{"formula": "monoclinic ZrO2", "case": "Te_O center, O site with 4 Zr ligands, mean bond length 2.21 Å, net spin moment 0 μB when the charge is +4 and 1 μB when it is +3", "xc": "HISS", "remark": "it has rearranged away from the named sites; one charge is never the lowest (negative U); an unsure charge correction; such values missed their lab check", "luminescence band width at 0 K for capture of an electron by the defect with charge +4 [eV]": 0.51}